Simulation summary

Ti6WIr5 (space group No. 65), neutral Ir vacancy (site 3 of 3), 36-atom supercell | r2SCAN (remark: doubtful: the result may have an error that comes from the set-up or the analysis) | mean outward shift of the defect site's first shell of neighbours -0.045 Å
(100)-oriented Ti3W4 surface (space group No. 42), d_slab = 7.9 Å | AM05 | work function 3.1 eV